Computed values

Calculations on a Si dangling-bond site (backing atoms Si, Si, O) with incorporated hydrogen in the vicinity of the interface of HfSiO4 with (001)-oriented Si (top interface HfSiO4/Si(001), no. 1, 0.7 Å on the Si side) with HISS (remark: one site in one model; shallow levels aren't counted; a lower structure may be missing) yield a stable charge across the gap of Si of 0.00 e.
Calculations on interstitial H near the interface of SiO2 on Si(001) under 1.5% biaxial tension (1.2 Å into the amorphous SiO2 from interface 1, bonded to 1 Si at charge +1, bonded to 1 H at charge -1) with r2SCAN (remark: one site in one model; shallow levels aren't counted; includes a wider rearrangement of the stack) yield a stable charge across the gap of Si of 1 e.
With HISS, we obtain for interstitial oxygen near the HfO2/Si(001) heterointerface (0.7 Å into the Si from interface 1, the upper (001) face of Si against HfO2, bonded to 2 Si at charge 0, bonded to 1 Hf + 2 Si at charge -2) (remark: one site in one model; shallow levels aren't counted) a stable charge across the gap of Si of 0.00 e.
With r2SCAN, we obtain for an N vacancy near the interface of Si3N4 on Si(111) (2.4 Å into the amorphous Si3N4 from interface 1, at a site bonded to 3 Si) (remark: one site in one model; shallow levels aren't counted) a stable charge across the gap of Si of 1 e.